compound & symmetry & system & method & result \\
\hline
hexagonal TaWS2Te2 & P-6m2 & Te-site P, on 1 of 8 sublattice sites & r²SCAN+SOC & density of states within about 0.4 eV of the Fermi level 0.471 states/eV per atom \\
rhombohedral Li3CuCl4 & R3m & neutral vacant Cu site, 32 atoms per supercell & MS-B86bl & net spin moment of the cell 1 μB; largest spin moment on one atom 0.257 μB \\